1. BiCd2O2(AsO4) (space group #36): DFT (r2SCAN) computed electronic band gap 2.83 eV
2. Cu2HgSiS4 (space group Pmn21): strained cells' levels (r2SCAN, without spin-orbit coupling) deformation potential constant for holes 1.6 eV
3. ε-Ti2N (210): DFT (r2SCAN) work function 3.92 eV
4. Nb3B2 (space group #127): r2SCAN+rVV10 intraband plasma frequency for a-axis polarisation 4.24 eV, ħω_p,b 4.24 eV, Drude plasma frequency for E ∥ c 5.39 eV, max. eigenvalue of the ω_p tensor 5.39 eV
5. Mn2Fe3Al3 (112) (space group #71): DFT (r2SCAN) work function 4.24 eV
6. spinel Si3N4 (311): DFT (r2SCAN) surface formation energy 2.96 J m⁻² [expt.: Si3N4 (phase not stated): mean surface energy 1.8 J/m² (clean powder surface)]
7. MgCd2S3 (space group #36): r2SCAN+rVV10 max. principal κ_L (300 K, BTE, r2SCAN) 6.94 W/(m K), Δκ_L/κ_L from natural to isotopically pure composition (r2SCAN+vdW, 300 K) 2.26 %
8. AgGa5S8 (space group #111): DFT (r2SCAN) bulk modulus B_0 45 GPa
9. MgV4O10 (space group #2): r2SCAN+U (remark: without LO-TO splitting) maximum zone-center phonon frequency (no LO-TO splitting) 916 cm⁻¹
10. Zr4CuO2 (space group Cmcm): DFT (r2SCAN) ΔH_f -1.70 eV/atom
11. defect chalcopyrite ZnAl2Te4: Boltzmann equation in r2SCAN coherence fraction κ_C/(κ_P + κ_C) at room temperature from r2SCAN BTE calculations 0.59 %, κ_L,max/κ_L,min at room temperature (r2SCAN, BTE) 1.10, worst-direction phonon thermal conductivity k_ph at room temperature (Boltzmann transport, r2SCAN) 6.01 W/(m K), r2SCAN Boltzmann-equation mean phonon linewidth relative to frequency at room temperature 0.73 %, r2SCAN direction-averaged lattice thermal conductivity κ_L at room temperature 6.2 W/(m K)
12. double perovskite Sr2CaTeO6: DFT (r2SCAN) ρ_calc 5.23 g/cm³, energy relative to competing phases -39 meV/atom, cohesive energy per atom 5.12 eV/atom
13. CuCoBr4 (space group #82): hybrid DFT (HSE06) HSE06 birefringence at 193 nm 0.221, HSE06 refractive index at 193 nm 2.03
14. Sr2Nb5O9 (space group #123): DFT (PBEsol) shear modulus 105 GPa, Young modulus 267 GPa
15. In2Te2S (space group Imm2), (100) surface: r2SCAN+rVV10 surface formation energy 0.45 J m⁻²
16. TaVO4 (space group I41md): Meep, on r2SCAN+U with the gap of HSE06 extinction ratio of the wire-grid polariser at a wavelength of 365 nm 4.1 dB, wire-grid polarizer transmittance at 365 nm 85 %